DFT results

Task: estimate the r2SCAN meta-GGA result for Zr4NiPdP2 (space group Pm).
Answer: theoretical density 7.039 g cm⁻³, mean NN distance 2.551 Å, a-axis lattice constant 5.317 Å, length of lattice vector b 3.690 Å, unit cell dimension c 7.589 Å and β (conventional cell) 110.3 deg

Task: estimate the CHGNet 0.3.0 (machine-learned potential) result for W3MoSi2 (space group Fmm2) (-2% uniaxial strain along [100]).
Answer: average volume per atom 14.6 Å3/atom

Task: estimate the PBEsol+DMFT result for CoPt5Zn4 (space group P4/mmm) (-0.5% biaxial strain in the (001) plane).
Answer: maximum long-time d-shell magnetic moment in the paramagnetic phase 1.787 Bohr magnetons and largest instantaneous d-shell moment m_inst 1.948 Bohr magnetons

Q: What does r2SCAN meta-GGA give for Ta2Co2SiGe (space group Pm)?
A: The average volume per atom is 14.2 Å3/atom.

Q: What does GFN1-xTB (tight binding) give for PbGeSi4N8 (space group I-4)?
A: The lowest optical phonon frequency at Γ (imaginary shown as negative) is 112.5 1/cm.

Task: estimate the DFT (PBEsol) result for BaPbAl4Se4Te4 (space group C222) (on the lattice of BaCaAl4Se4Te4).
Answer: calculated minimum direct band gap 2.027 eV

As measured, unstrained CdAs2 (I4122) has a band gap of 1.0 eV (298 K).
Q: What does WC give for CdAs2 (space group I4_122) (+2% biaxial strain in the (110) plane, other dimensions held)?
A: The calculated band gap is 0.15 eV.

Task: estimate the r2SCAN+D3(BJ) result for W4Se5S3 (space group Cm) (-1.5% uniaxial strain along [010]).
Answer: calculated band gap 1.10 eV

Task: estimate the vdW-DF2 result for Cu4Co8Sn3Si (space group R-3m) (at 8 GPa).
Answer: spin polarisation near the Fermi level -1.68 % and maximum spin magnetic moment on a single atom 0.093 Bohr magnetons

Q: What does MACE-MPA-0 (machine-learned potential) give for NbTa3B4 (space group Pmm2)?
A: The enthalpy of formation is -0.82 eV atom⁻¹.

Q: What does DFT (PBEsol) give for Ta8Ru3Mg (space group P4/mmm)?
A: The enthalpy of formation is -0.08 eV atom⁻¹.

Q: What does SevenNet-l3i5 (machine-learned potential) give for RbSeO4F (space group P-1) (remark: without LO-TO splitting)?
A: The highest Γ-point phonon frequency is 914 1/cm.

Q: What does PET-MAD-S 1.6+D3(BJ) (machine-learned potential) give for MgZnSe2 (space group R3m) (+0.8% biaxial strain in the (10-10) plane)?
A: The ΔE vs. the undeformed cell is 0.876 meV/atom and the mean biaxial stress (tension positive) is 0.740 GPa.

Q: What does DFT-LDA give for γ-GeTe (space group Pnma)?
A: The optical transition energy (median) is 1.415 eV.

Q: What does r2SCAN meta-GGA give for BaLuCuTe3 (space group Cmcm)?
A: The absorption edge at α = 10 μm⁻¹ is 2.610 eV, the R(589 nm) is 29.23 %, the n at 589 nm is 3.347, the k at 589 nm is 0.148, the n at 193 nm is 1.754 and the k at 193 nm is 2.077.

Task: estimate the WC result for ScTa2Ga4 (space group I4/mmm) (on the lattice of ScV2Ga4).
Answer: density of states within about 0.2 eV of the Fermi energy 0.393 states/eV per atom